Calculated properties

formula & symmetry & case & method & remark & result & expt. \\
\hline
GaRh2YBC & Fmm2 & - & r2SCAN & - & DOS within ~0.4 eV of EF 0.371 states/eV per atom; highest phonon frequency at q = 0 for the cell used in the calculation 1071 cm⁻¹ & - \\
PdCuZn2 & Pmmn & - & HSE06 & - & DOS within ~0.4 eV of EF 0.255 states/eV per atom; Hill shear modulus 35.27 GPa; aggregate Young's modulus Y (VRH) 96.77 GPa; Poisson's ratio νH in the Hill approximation 0.372; longitudinal acoustic velocity (polycrystalline average) 4.354 km/s; transverse elastic wave velocity in the polycrystal 1.967 km/s & - \\
BiAlS2 & C2/c & - & r2SCAN & - & DOS within ~0.4 eV of EF 0.099 states/eV per atom & - \\
MoYO3 & Pnma & - & PBEsol & not the ground state & DOS within ~0.4 eV of EF 0.499 states/eV per atom; spin polarization near EF 26.24 %; highest spin magnetic moment among all atomic sites 0.454 μB & - \\
HfTa4NbC6 & P3m1 & - & optB88-vdW & - & DOS within ~0.4 eV of EF 0.305 states/eV per atom & - \\
Ag4TiSc5In2 & I4/mmm & - & PBEsol & - & DOS within ~0.4 eV of EF 0.943 states/eV per atom; spin polarization near EF 12.68 %; Hill shear modulus 30.77 GPa; aggregate Young's modulus Y (VRH) 82.71 GPa; highest phonon frequency at q = 0 for the cell used in the calculation 232.3 cm⁻¹; highest spin magnetic moment among all atomic sites 1.109 μB & - \\
GaAl3Ag4Sc4 & Imm2 & - & optPBE-vdW & - & DOS within ~0.4 eV of EF 0.705 states/eV per atom & - \\
ZrNb4S9Te & P3m1 & - & r2SCAN+D3(BJ) & - & DOS within ~0.4 eV of EF 0.499 states/eV per atom & - \\
Sn7Ge3PbSi & P3m1 & - & r2SCAN & - & DOS within ~0.4 eV of EF 0.073 states/eV per atom & - \\
MoW3GeSi7 & P4mm & - & HSE06 & - & DOS within ~0.4 eV of EF 0.064 states/eV per atom & - \\
In5P2AsNSb & Cm & - & r2SCAN & - & DOS within ~0.4 eV of EF 0.056 states/eV per atom; ΔH_mix relative to In5P2As2Sb (Cm) and In5P2N2Sb (Cm) 15.90 meV per atom & - \\
AlZr3C2 & P63/mmc & at the lattice parameters of Ti3AlC2 & r2SCAN & - & DOS within ~0.4 eV of EF 0.368 states/eV per atom & - \\
CuAu-I-type PdMn & - & [110] axis strained uniaxially by -0.75% & TM & - & DOS within ~0.4 eV of EF 0.513 states/eV per atom; highest spin magnetic moment among all atomic sites 3.887 μB; strain energy per atom 0.467 meV per atom; uniaxial stress (tension positive) -1.197 GPa & unstrained PdMn (CuAuI type, P4/mmm): ordered moment = 4.4 μB (for Mn, 298 K, neutron diffraction) \\
AlTa3C2 MAX phase & - & at 8 gigapascals & SCAN & - & DOS within ~0.4 eV of EF 0.159 states/eV per atom & - \\
W5MoNb2Ta4 & I4mm & - & PBEsol & - & DOS within ~0.4 eV of EF 0.718 states/eV per atom; Hill shear modulus 84.67 GPa; aggregate Young's modulus Y (VRH) 228.8 GPa; highest phonon frequency at q = 0 for the cell used in the calculation 248.0 cm⁻¹; ΔH_mix relative to Ta2NbMo3 (P4/mmm) and Ta2NbW3 (P4/mmm) 0.261 meV per atom; Poisson's ratio νH in the Hill approximation 0.351 & - \\
TaNb2 & Fd-3m & - & PBEsol & - & DOS within ~0.4 eV of EF 0.907 states/eV per atom; Hill shear modulus 63.10 GPa; aggregate Young's modulus Y (VRH) 170.8 GPa; stiffness matrix element C11 286.1 GPa; stiffness matrix element C12 147.8 GPa; stiffness matrix element C44 59.35 GPa & - \\
Sn3Zn5Se8 & R-3m & - & EV93 & - & DOS within ~0.4 eV of EF 0.148 states/eV per atom & - \\
Al3MnTiHf2 & P6mm & - & r2SCAN & doubtful & DOS within ~0.4 eV of EF 0.537 states/eV per atom; spin polarization near EF 31.38 %; highest spin magnetic moment among all atomic sites 3.416 μB & - \\
ScHfZr3 & Cm & - & PBEsol & - & DOS within ~0.4 eV of EF 1.390 states/eV per atom; Hill shear modulus 36.45 GPa; aggregate Young's modulus Y (VRH) 96.27 GPa; highest phonon frequency at q = 0 for the cell used in the calculation 200.7 cm⁻¹; ΔH_mix relative to ScZr4 (I4/m) and ScHf4 (I4/m) -0.142 meV per atom; Poisson's ratio νH in the Hill approximation 0.321 & - \\
Zr2Ti4CuAgN2 & I4/mmm & - & vdW-DF3-opt2 & - & DOS within ~0.4 eV of EF 0.803 states/eV per atom & - \\
Ca2Sn3As & Cm & - & HSE06 & - & DOS within ~0.4 eV of EF 0.328 states/eV per atom; ΔH_mix relative to CaSn2 (Cmcm) and CaAs2 (Cmcm) -4.060 meV per atom & - \\
MoTiSnS5Se & Cm & - & r2SCAN+rVV10 & - & DOS within ~0.4 eV of EF 0.437 states/eV per atom; highest phonon frequency at q = 0 for the cell used in the calculation 374.6 cm⁻¹ & - \\
BiZrLa & P4/nmm & - & rev-vdW-DF2 & - & DOS within ~0.4 eV of EF 0.984 states/eV per atom & - \\
Pt3Co & Pm-3m & - & optB86b-vdW & - & DOS within ~0.4 eV of EF 1.376 states/eV per atom; spin polarization near EF -44.82 %; highest spin magnetic moment among all atomic sites 1.909 μB & ordered moment = 1.64 μB (L1_2 ordered, for Co, bulk, chemically ordered, polarized neutron scattering) \\
TiTe2S & P21/m & - & BEEF-vdW & - & DOS within ~0.4 eV of EF 0.307 states/eV per atom; ΔH_mix relative to TiS3 (P21/m) and TiTe3 (P21/m) 8.327 meV per atom & - \\
WC-type vanadium nitride & - & - & HSE06 & - & DOS within ~0.4 eV of EF 0.073 states/eV per atom & - \\
Ruddlesden-Popper Fe2Sr3O6 & - & +4.5% shear deformation between [001] and [110] & PBEsol & not the ground state & DOS within ~0.4 eV of EF 0.417 states/eV per atom; spin polarization near EF -63.84 %; highest spin magnetic moment among all atomic sites 3.233 μB; strain energy per atom 4.939 meV per atom; shear stress component 2.659 GPa & - \\
WC-type molybdenum mononitride & - & - & LDA & - & DOS within ~0.4 eV of EF 0.521 states/eV per atom & - \\
TiTaSi4 & F222 & - & r2SCAN & - & DOS within ~0.4 eV of EF 0.267 states/eV per atom; highest phonon frequency at q = 0 for the cell used in the calculation 425.5 cm⁻¹; ΔH_mix relative to TiSi2 (Fddd) and TaSi2 (Fddd) -18.68 meV per atom & - \\
L12 Pd3Ti & - & - & PBEsol+SOC & - & DOS within ~0.4 eV of EF 0.911 states/eV per atom & - \\
Co9TiTa2 & P-3m1 & (0001) plane strained biaxially by +1.5% & WC & - & DOS within ~0.4 eV of EF 1.246 states/eV per atom & - \\
Zr4TiNb3Ge4 & I-42m & - & LDA & - & DOS within ~0.4 eV of EF 0.562 states/eV per atom & - \\